[HSE06] Si, substitutional Au atom adjacent to a Si interstitial, μ_tot(q = +1) = 0 μB, μ_tot(q = 0) = 1 μB (remark: it has rearranged away from the named sites; one charge is never the lowest (negative U); one vibration describes it poorly; from an extrapolated curve; such barriers missed their lab check, and real ones can be far lower): classical electron-capture energy barrier from the crossing of the configuration-coordinate curves, initial charge +1 = 0.00 eV, non-radiative electron-capture barrier by Marcus theory, starting from charge state +1 = 0.00 eV
[HSE06 on r2SCAN geometries] amorphous phase of In-Ga-Zn-O with 1:3:2 cation stoichiometry, O atom (bonded to 2 Ga and 1 Zn; 2.48 Å from the defect) at interstitial H (charge -1; as H on metal; nearest metals Zn at 1.6 Å, Ga at 1.9 Å, Ga at 2.7 Å, Zn at 2.7 Å and Zn at 3.6 Å) (remark: such values missed their lab check; a learned potential made the glass; usually not the lowest form at this charge): ¹⁷O quadrupolar coupling constant C_Q = 4.14 MHz
[HSE06 on r2SCAN geometries] amorphous phase of In-Ga-Zn-O with 1:1:2 cation stoichiometry, Zn atom (bonded to 4 O; 3.38 Å from the defect) at an O vacancy (charge 0; the missing O was bonded to 1 In, 1 Ga and 2 Zn; nearest metals Zn at 1.8 Å, In at 1.9 Å, Zn at 1.9 Å, Ga at 2.5 Å and Zn at 3.4 Å) (remark: such values missed their lab check; a learned potential made the glass): QCC C_Q for Zn-67 = -26.0 MHz
[PBEsol on rescaled r2SCAN geometries] MoP in P-6m2, F at a vacancy trap on the Mo sublattice (remark: not checked against measurements): log10 of the vacancy-to-host-atom ratio at which half of the fluorine is trapped at 100 °C = -30.5, log10 of the vacancy-to-host-atom ratio at which half of the fluorine is trapped at 400 °C = -17.4, log10 of the vacancy-to-host-atom ratio at which half of the fluorine is trapped at 800 °C = -11.3
[PBEsol on HSE06 geometries] GaN, Ca-for-Ga substitution adjacent to a S-for-N substitution, charge +1, spin 1/2, about Cs symmetry, nucleus: Ga with 4 N at 1.93 to 1.95 Å, 3.34 Å from the atom with the most spin: ⁶⁹Ga nuclear quadrupole coupling eQV_zz/h = -2.85 MHz, Voronoi spin population of the atom = -0.001 electrons
[HSE06] AlN, Os-for-Al substitution, charge +2, spin 1/2, about Cs symmetry, nucleus: Al with 4 N at 1.85 to 1.97 Å, 3.15 Å from the atom with the most spin, mean of 2 alike (remark: the isotropic part lacks core polarization): ²⁷Al Fermi contact coupling A_iso = 12.8 MHz, ²⁷Al anisotropic hyperfine constant b (A∥ = a + 2b) = 2.20 MHz
[HSE06] α-Al2O3 in R-3c, Ca-for-Al substitution adjacent to a F-for-O substitution, charge +1, spin 1/2, about C1 symmetry, nucleus: Al with 6 O at 1.80 to 2.17 Å, 2.17 Å from the atom with the most spin: quadrupole coupling constant C_Q(²⁷Al) = -6.75 MHz, asymmetry of the EFG tensor = 0.71, Voronoi spin population of the atom = -0.007 electrons, s-projected spin magnetization within the atom's PAW sphere = -0.003 electrons, N_p↑ − N_p↓ in the atom's PAW sphere = -0.004 electrons, integrated d spin density inside the atomic PAW sphere = -0.001 electrons
[RPBE-D3(0) on r2SCAN+rVV10 geometries] one Ne atom on free-standing graphene with a single C vacancy, in its physisorption well: net magnetic moment = 1.96 μB